Simulation summary

- tetragonal FeNi2InN (space group P4/mmm, tetragonal): r2SCAN ε1 at 633 nm 5.7, ε2 at 633 nm 14
- Sn8Sb3 (space group R-3m): r2SCAN+rVV10 ε1 at 633 nm -38, ε2 at 633 nm 16
- monoclinic Au4In2Si (space group P21/m, monoclinic): r2SCAN ε1 at 633 nm -19, ε2 at 633 nm 22
- Er3Cu4Sn4 (space group Immm): r2SCAN ε1 at 633 nm 5.1, ε2 at 633 nm 18
- orthorhombic PdCuZn2 (space group Pmmn, orthorhombic): r2SCAN ε1 at 633 nm -13, ε2 at 633 nm 6.9
- face-centered cubic samarium metal: r2SCAN ε1 at 633 nm -7.9, ε2 at 633 nm 18
- tetragonal LaCo2Ga2 (space group I4/mmm, tetragonal): r2SCAN ε1 at 633 nm -8.1, ε2 at 633 nm 19
- tetragonal LaPtGa3 (space group I-4m2, tetragonal): r2SCAN ε1 at 633 nm 1.7, ε2 at 633 nm 19
- BaSrGa3 (space group Cmcm): r2SCAN ε1 at 633 nm -1.4, ε2 at 633 nm 15
- hexagonal PdPtSn (space group P63/mmc, hexagonal): r2SCAN ε1 at 633 nm -4.9, ε2 at 633 nm 13
- NaPdH2 (space group P4/mmm): r2SCAN ε1 at 633 nm -2.1, ε2 at 633 nm 7.8
- tetragonal Sr2Pt4As3 (space group I-4m2, tetragonal): r2SCAN ε1 at 633 nm 0.42, ε2 at 633 nm 16
- hexagonal ScHfN2 (space group P63/mmc, hexagonal): r2SCAN ε1 at 633 nm -1.5, ε2 at 633 nm 6.3
- tetragonal ZrCu2 (space group I4/mmm, tetragonal): r2SCAN ε1 at 633 nm -1.9, ε2 at 633 nm 28
- Cr3Si-type triniobium aluminide: r2SCAN ε1 at 633 nm -3.0, ε2 at 633 nm 29
- rhombohedral BaPt2CuZn4 (space group R-3m, rhombohedral): r2SCAN ε1 at 633 nm -12, ε2 at 633 nm 13
- CuPt2Se4 (space group Fd-3m): r2SCAN ε1 at 633 nm 7.9, ε2 at 633 nm 15
- Ag2V3TeS6 (space group Amm2): r2SCAN ε1 at 633 nm 11, ε2 at 633 nm 15
- hexagonal Sc3Cu3GeSi2 (space group P-62m, hexagonal): r2SCAN ε1 at 633 nm 6.6, ε2 at 633 nm 20
- orthorhombic BaPt3GeSb (space group Cmcm, orthorhombic): r2SCAN ε1 at 633 nm 5.7, ε2 at 633 nm 20
- tetragonal Ca5Cu3 (space group I4/mcm, tetragonal): r2SCAN ε1 at 633 nm -11, ε2 at 633 nm 7.9
- tetragonal Pd8In2As (space group P4/mmm, tetragonal): r2SCAN ε1 at 633 nm -12, ε2 at 633 nm 24
- hexagonal Ti2ZnC (space group P63/mmc, hexagonal): r2SCAN ε1 at 633 nm 2.9, ε2 at 633 nm 12
- ScAgAl (space group P-62m): r2SCAN ε1 at 633 nm -3.2, ε2 at 633 nm 23